Simulation summary

HISS predicts that Pb6S2TeSe3 (space group Cm) has a ΔE_mix vs. P-3m1 Pb3STe2 and P-3m1 Pb3SSe2 of 6.778 meV per atom.